First-principles data

According to LAK ΔSCF on r2SCAN geometries, a Ti atom (bonded to 5 N at 2.05 to 2.16 Å and 1 O at 2.18 Å; bonded to the added O; 2.4 Å into the electrode from the electrode's outer plane that the polarization points towards) at O on N's site (1.2 Å into the electrode from the electrode's outer plane that the polarization points towards) in a stack of orthorhombic Hf0.5Zr0.5O2 between TiN(111) electrodes (remark: atoms' shifts narrowly missed their lab check; one small model of the interface; the stack's own moments are left out) has a change in the same atom's Ti 2p binding energy on introducing the defect of 0.03 eV.
At the r2SCAN ΔSCF level, the O self-interstitial adjacent to a Ti-for-Zr substitution (O_i–Ti_Zr) in monoclinic zirconium oxide (P2_1/c) (charge 0, atom: Ti with 7 O at 1.88 to 2.35 Å, part of the defect) (remark: such values missed their lab check, which had only other elements) shows a Ti 2p core-level binding energy shift relative to substitutional Ti on the Zr site in charge state 0 of 0.00 eV, an initial-state Ti 2p binding-energy shift with respect to the Ti_Zr defect with charge 0 of 0.04 eV and a core-hole screening contribution to the Ti 2p binding-energy shift with respect to substitutional Ti_Zr with charge 0 of -0.04 eV.